Formula, Symmetry, System, Method, Remark, Result
Hf4NiP, "P4/mcc, #124", -, r2SCAN meta-GGA, -, a-axis lattice constant 6.378 Å; unit-cell parameter c 5.252 Å
ZrO2, "Pca21, #29", Sc_Zr, HSE06 hybrid DFT, -, minimum Sc–O interatomic distance in charge state +1 2.01 Å; magnitude of the Sc displacement from its lattice site for defect charge +1 0.30 Å; minimum Sc–O interatomic distance in charge state -1 2.07 Å; magnitude of the Sc displacement from its lattice site for defect charge -1 0.03 Å
C-doped rutile TiO2 (1 C replacing Ti in 8 formula units), -, "stress-free, space group Cm", GGA-PBEsol, not checked against measurements, "min. optical phonon freq. at Γ (24 atoms/cell, no NAC) 93 cm-1; maximum optical phonon frequency at Γ (24-atom cell, LO–TO splitting neglected) 1368 cm-1"
amorphous In-Ga-Zn oxide (In:Ga:Zn = 1:2:1), -, "Zn atom (bonded to 5 O at 1.90 to 2.30 Å), defect-free, quenched sample 2", r2SCAN meta-GGA, such values missed their lab check; a learned potential made the glass, QCC C_Q for Zn-67 -27.6 MHz; η_Q 0.12
underdense amorphous InGaZnO4 of density 5.53 g/cm³, -, "O atom (bonded to 1 In, 1 Ga and 2 Zn; 2.99 Å from the defect) at interstitial H (charge -1; as a hydroxyl; nearest metals Zn at 2.5 Å, Zn at 2.5 Å, Zn at 2.7 Å, Zn at 3.2 Å and Zn at 3.6 Å)", LAK on r2SCAN geometries, "such values missed their lab check; a learned potential made the glass; it may ionize in a larger cell; metals trap two of the electrons, and in HSE06 such forms are almost never as stable as charge +1; includes a lasting rearrangement of the glass", ¹⁷O NMR quadrupolar coupling parameter C_Q -2.44 MHz
CH3CH(CH3)OH(ads) → CH3CH(CH2)OH(ads) + H(ads) on Rh(111) at a PF3 precoverage of 3.0 nm⁻², -, lateral cell area: 1.01 nm², harmonic transition-state theory on rev-vdW-DF2, "this method missed its lab check on clean surfaces' barriers; may be too fast, as any rise to the separated fragments isn't counted", base-10 logarithm of the forward reaction rate constant in s⁻¹ at 200 °C 5.2; base-10 logarithm of the forward reaction rate constant in s⁻¹ at 300 °C 6.3; base-10 logarithm of the forward reaction rate constant in s⁻¹ at 400 °C 7.2
initially unpassivated nickel (110) surface with hydrogen adsorbed to an areal density of 17.7 atoms/nm², -, "removal of one surface atom as Ni(g), A = 0.68 nm² per surface cell", r2SCAN+rVV10, not checked against measurements; an upper bound; its electronic state is in doubt, "energy required for removal at the least strongly held site found, any ligands being taken from the surface 5.12 eV"
CH2NCCH* + O* → CHCNCH* + OH* on Ru(10-11), -, -, optB88-vdW//rev-vdW-DF2, the same calculation in rev-vdW-DF2 missed its lab check, activation energy relative to the separately adsorbed reactants 1.96 eV
MgAl2Si2, "P-3m1, #164", structure optimized with r2SCAN, LAK, -, "(ρ₀λ)_a, constant mean free path 186 ×10⁻¹⁶ Ω m²; resistivity–mean free path product for transport along c, constant-λ approximation 96.2 ×10⁻¹⁶ Ω m²; ρλ (constant λ, from direction-averaged σ) 142 ×10⁻¹⁶ Ω m²"
polar orthorhombic (Pca21) Hf0.5Zr0.5O2 with Al on 12.5% of the cation sites and Nb on 12.5% of the cation sites, -, "stress-free, one quasi-random Hf12Zr12Al4Nb4O64 cell, single domain, axis 1 the long one and 3 along the polarization as counted from fluorite", r2SCAN+rVV10, not checked against measurements, C44 76 GPa; C55 52 GPa; C66 95 GPa
elementary step CH3N(CH2)NH2* + * → CH2N(CH2)NH2* + H* on Cu(111), -, -, r2SCAN+rVV10//rev-vdW-DF2, not checked against measurements, "reaction energy E_rxn, non-interacting separate adsorbates 0.44 eV"
Ta-terminated rock-salt TaN(111) / bcc Mo(110) junction, -, "lower crystal first, 5:6 ratio of surface cells, max. strain 0.7%, 19° between close-packed directions of adjacent crystals", PBEsol with spin–orbit coupling + Landauer transport, the same calculation in r2SCAN missed its lab check on sharp joins of pure metals; an idealized interface, "areal resistance 1.40 fΩ m²; avg. electron reflectance as seen from the bottom TaN side 70.3 %; average electron reflection coefficient, incident from the top Mo 60.8 %; Landauer conductance per unit cross-sectional area 0.4677 ×10¹⁵ S/m²"
wurtzite ZnO, P63mc, "P on Zn's site, charge +3, no free-carrier scattering, 1e20 defects/cm³", HSE06 (partly with r2SCAN force constants) + T-matrix and Boltzmann transport, the same calculation in r2SCAN missed its lab check on dopants that give free carriers; the defect's scattering is probably a little low, average inverse relaxation time for phonon-defect scattering at 1.5 THz (force-constant change ΔK only) 16 ns⁻¹; average inverse relaxation time for phonon-defect scattering at 2 THz (force-constant change ΔK only) 190 ns⁻¹; average inverse relaxation time for phonon-defect scattering at 3 THz (force-constant change ΔK only) 130 ns⁻¹; average inverse relaxation time for phonon-defect scattering at 4 THz (force-constant change ΔK only) 150 ns⁻¹
"W (110), bare", -, "reaction benzotriazole → C6H4N3* + H* (by C-H scission), slab cell with a surface area of 1.13 nm²", optB88-vdW//r2SCAN+rVV10, not checked against measurements, "reaction energy to the adsorbed products, relative to the separated reactants -3.66 eV"
gaseous PHCl2⁺, -, "doublet, cation of: dichlorophosphine", ωB97X-D3(BJ), -, zero-point vibrational energy 0.344 eV
amorphous SiO2 surface with an OH density of 4.1 nm⁻², -, "inhibitor layer of 1,2,4-triazole (bound by triazole + OH* → C2H2N3* + H2O), slab cell with a surface area of 1.45 nm²", ωB97M-V//r2SCAN+rVV10, r2SCAN+rVV10 missed its lab check on layers' densities and losses; one patch of a glass that a learned potential made; the full layer is unfavourable at 200 °C and 100 Pa; the slab has a lower form; this layer may not form, maximum coverage before sites run out or added molecules gain over 0.7 eV less than the first 3.4 molecules per nm²
cubic ZnSe, -, "H_i, most favourable atomic arrangement for each defect charge", r2SCAN meta-GGA, not checked against measurements, "ΔV_rel (q = -1, E_F = E_V) 3.7 Å³; V_rel (q = -1, E_F = CBM) -6.8 Å³; biaxial strain coefficient of the defect formation energy ((001) plane, tensile positive), lowest value over all orientations, charge state -1, Fermi energy at the valence-band edge -16 meV/%; (dE_f/dε_∥)_max over orientations, (001) biaxial strain, tension positive, q = -1, E_F = E_VBM -6 meV/%; dE_f/dε for uniaxial stress ∥ [110] (ε > 0 in tension, q = -1, E_F = E_VBM, min. over orientations) -16 meV/%; upper limit over orientations of the formation energy vs. tensile strain slope, uniaxial stress along [110], charge -1, Fermi energy at the valence band edge 11 meV/%"
zinc-blende InP, -, "Ge_In, charge state +1, free-carrier scattering neglected, defect concentration 1 × 10²⁰ cm⁻³, T = 300 K, RTA", PBEsol (partly with r2SCAN force constants) + T-matrix and Boltzmann transport, the same calculation in r2SCAN missed its lab check on dopants that give free carriers; the defect's scattering is probably a little low, frequency at which the cumulative κ_L reaches 50% of its total 1.2 THz; phonon mean-free-path threshold below which 50% of heat conduction occurs 580 nm
gaseous Al(O2CH)3, -, name: tris(formato)aluminium, ωB97M-V//ωB97X-D3(BJ), the ion is at best metastable, C 2p character of the added electron's orbital after structural rearrangement of the anion 53 %; O 2p character of the added electron's orbital after structural rearrangement of the anion 31 %; C 2s character of the added electron's orbital after structural rearrangement of the anion 6 %; r.m.s. radius of the captured electron's orbital in the anion after structural rearrangement 1.4 Å
ZrSi2, Cmcm, interstitial N, RPBE, not checked against measurements, ΔE_f relative to the most stable N site (Zr-rich limit set by E_f = 0 for a native defect) 0.64 eV; ΔE_f relative to the most stable N site (Si-rich limit set by E_f = 0 for a native defect) 0.79 eV; ΔE_f relative to the most stable N site (midpoint chemical potentials) 0.00 eV
an intermediate of the gas-phase ligand exchange ScBr3 + Zn(C2H5)2 → Sc(C2H5)Br2 + Zn(C2H5)Br, -, "singlet, with both the old and the new bonds, off the path", PBE0-D3(BJ)//ωB97X-D3(BJ), not checked against measurements, ΔH_298 with respect to the isolated reactants -132.2 kJ mol⁻¹
Si(100)-(2×1) with the dangling bond of each dimer atom saturated by H, -, "band of the C-H stretch of CH2 bonded to C and N (the higher in wavenumber of 2 such; one mode per cell) at the reacting site after the step Si-H* + Hf(NEtMe)4 → Si-NEtMe* + HfH(NEtMe)3, A_cell = 1.2 nm²", r2SCAN+rVV10, the product may have lower forms, harmonic frequency 2993 cm-1; anharmonic vibrational frequency in the Morse approximation 2853 cm-1; harmonic wavenumber ν̃ of the deuterated analogue (D instead of H) 2213 cm-1
Mn_Ni at the (101) twin boundary of MnP-type NiSi, -, "lowest-energy site, one solute atom per 1.01 nm²", r2SCAN meta-GGA, -, shortest Mn-Si distance from the solute 2.38 Å; shortest Mn-Ni distance from the solute 2.56 Å; net atomic charge of the Mn solute (Bader) 0.66 e; local magnetic moment of the Mn solute from Hirshfeld analysis 3.43 Bohr magnetons; Voronoi volume of the Mn solute 14.2 Å³
amorphous indium-gallium oxide (1:1 In:Ga), -, "O atom (bonded to 1 In and 2 Ga at 1.81 to 2.34 Å), quenched, defect-free, sample ID 4", LAK on r2SCAN geometries, such values missed their lab check; a learned potential made the glass, ¹⁷O NMR quadrupolar coupling parameter C_Q 5.37 MHz
wurtzite AlN with Gd on 16.7% of the cation sites, -, "(0001) film at -1% biaxial strain, one quasi-random Al40Gd8N48 cell", r2SCAN+rVV10, -, mean net Bader charge of Al 2.49 e; mean net Bader charge of Gd 1.86 e; mean net Bader charge of N -2.39 e
amorphous indium-gallium oxide (1:2 In:Ga), -, "H atom (neighbours In at 1.83 Å (which has 4 O), Ga at 2.08 Å (4 O); nearest O at 2.44 and 2.71 Å) at an O vacancy holding one H (charge +1; as H on metal; the missing O was bonded to 1 In and 3 Ga; nearest metals Ga at 2.1 Å, Ga at 2.1 Å, In at 2.2 Å, Ga at 2.4 Å and Ga at 3.2 Å)", HSE06 on r2SCAN geometries, "such values missed their lab check, which had only other elements; a learned potential made the glass", ²H quadrupole coupling constant C_Q 0.052 MHz; η_Q 0.21
gaseous Si(iPr)3, -, name: triisopropylsilicon, PBE0-D3(BJ)//ωB97X-D3(BJ), this method's mean absolute error is over its lab check's limit, EA_ad 0.91 eV
gaseous Mo(SiClF2)Cl4, -, -, ωB97M-V//ωB97X-D3(BJ), -, ground-state spin multiplicity (2S+1) 2
wz-GaN with a cation-site Y concentration of 33.3%, -, "film orientation (0001), biaxial strain 0%, one Ga32Y16N48 SQS, switching path: uniform, via layered hexagonal", r2SCAN+rVV10, -, transition-state volume per cation 25.90 Å³; ratio of lattice constants c/a at the transition state 1.525; computed band gap (at the transition state) 1.85 eV
gaseous isocyanic acid (HNCO), -, "C atom (bonded to O and N), isolated gas-phase molecule", HSE06 ΔSCF on r2SCAN+rVV10 geometries, -, "C 1s XPS binding energy on the vacuum scale with single-line experimental calibration 296.12 eV; C 1s XPS peak shift in binding energy, referenced to C with 4 bonded H neighbours in CH4 vapour 5.28 eV"
wurtzite Al0.75Sc0.25N co-doped with 4.17% C and 4.17% O on the anion sublattice, -, "stress-free, Al36Sc12C2N44O2 SQS supercell, one configuration", HSE06 hybrid DFT, this method missed its lab check, computed band gap (counting any defect levels) 3.75 eV
body-centered cubic Mo, -, Pt_Mo, RPBE, the same calculation in PBEsol missed its lab check, "defect relaxation volume -0.1 Å³; formation energy sensitivity to equibiaxial tensile strain in the (110) plane, ∂E_form/∂ε 1 meV/%; formation energy change per unit tensile strain under [100] uniaxial stress 0 meV/%"